Measurements on unstrained MoO3 (Pnma) find a band gap of 2.9 eV (crystalline). molybdic anhydride in #63 ([100], [001] shear strain component = +3.6%) was studied in DFT-PBEsol, where its theoretical band gap equals 0.0 eV.
Within r²SCAN+rVV10, monoclinic InSe in C2/m (at 1.5 GPa) is found to have a softest optical mode frequency at q = 0 (negative if unstable) of 54.09 cm^-1.
CsLiZnF4 in P4/mmm (at 8 GPa) was studied in mBJ, where its harmonic mean of the directional hole effective masses equals 1.671 mₑ.
BaTl2 in #191 was studied in DFT-r2SCAN, where its volume equals 35 Å³ per atom.
LaMnRuSi2 in #119 (under uniaxial strain of +1.5% in the [100] direction) was studied in DFT-PBEsol, where its magnetic moment equals 0.5 Bohr magnetons per atom.
Within DFT-PBE, In2AlP2Sb in #119 is found to have a Debye temperature from elastic constants of 278.2 K.
InBeN in #64 was studied in DFT-r2SCAN, where its volume equals 13 Å³ per atom.
Within DFT-PBE, WHfSe4 in #156 (remark: doubtful: it includes the strain energy of another functional's geometry) is found to have a ΔHf of -0.8 eV per atom.
Within PBE+U, K2Fe6O7 in Pnnm is found to have a magnetic moment of 0.0 Bohr magnetons per atom.
Within DFT-PBEsol, Pb4S3Se in #6 is found to have a ΔHf of -0.5 eV per atom.
Within DFT-PBEsol, Cd5MgS3Se3 in #156 is found to have a bulk elastic modulus of 55 GPa.
Within DFT-r2SCAN, Ba2GaPO6 in #25 (remark: doubtful: it includes the strain energy of another functional's geometry) is found to have a ΔHf of -2.5 eV per atom.